| compound | space group | theory | result |
|---|---|---|---|
| BZr₂ | Cmcm, No. 63 | r2SCAN | ρλ along the worst axis 28.4 ×10⁻¹⁶ Ω m² |
| RuSb₃Zr₅ | P6₃/mcm, No. 193 | r2SCAN | ρλ along the worst axis 26.5 ×10⁻¹⁶ Ω m² |
| GdO₂Y | R3̄m, No. 166 | r2SCAN | ρλ along the worst axis 579 ×10⁻¹⁶ Ω m² |
| NiPd8Ga2 | C2/m | r2SCAN | ρλ along the worst axis 16.4 ×10⁻¹⁶ Ω m²; transport spin polarization Pt 31 % |
| MoRh₅Zr₆ | Cmmm, No. 65 | r2SCAN | ρλ along the worst axis 14.0 ×10⁻¹⁶ Ω m² |
| Y2AlGe6 | C2/m | r2SCAN | ρλ along the worst axis 57.1 ×10⁻¹⁶ Ω m² |
| MgTiZn₆ | P4/mmm, No. 123 | r2SCAN | ρλ along the worst axis 11.2 ×10⁻¹⁶ Ω m² |
| La₄PS₂Si | P2/m, No. 10 | r²SCAN+rVV10 | ρλ along the worst axis 30.0 ×10⁻¹⁶ Ω m² |
| TaIrZn | Cmcm | r2SCAN | ρλ along the worst axis 17.4 ×10⁻¹⁶ Ω m² |
| AuTi4N2S | P-6m2 | r2SCAN | ρλ along the worst axis 23.0 ×10⁻¹⁶ Ω m² |
| As₄Hf₃NiPd₃ | Pm, No. 6 | r2SCAN | ρλ along the worst axis 241 ×10⁻¹⁶ Ω m² |
| KNi₂S₂ | I4/mmm, No. 139 | r2SCAN | ρλ along the worst axis 42.5 ×10⁻¹⁶ Ω m²; transport spin polarization Pt -63 % |
| NiCuZn6 | I4/mmm | r2SCAN | ρλ along the worst axis 14.5 ×10⁻¹⁶ Ω m² |
| La₃Mg₄Pt₄ | Immm, No. 71 | r2SCAN | ρλ along the worst axis 26.3 ×10⁻¹⁶ Ω m² |
| CaCo₂GeN | Cmcm, No. 63 | r2SCAN | ρλ along the worst axis 30.8 ×10⁻¹⁶ Ω m² |
| Sn₄Y₅ | P6₃/mcm, No. 193 | r2SCAN | ρλ along the worst axis 60.3 ×10⁻¹⁶ Ω m² |